First-principles data

We ran r2SCAN on wurtzite CdSe (P63mc) with an Ga-for-Cd substitution level of 2.78%, 4.9×10²⁰ per cm³ (periodic supercell, dopant charge state q = 0, undoped r2SCAN+rVV10 cell parameters, site point group 3m) (remark: not checked against measurements) and found that its average distance from Ga to its nearest neighbors is 2.468 Å, its displacement Δr of Ga relative to the host lattice site is 0.00 Å and its average distance from the original host atom to its nearest neighbors before substitution is 2.642 Å.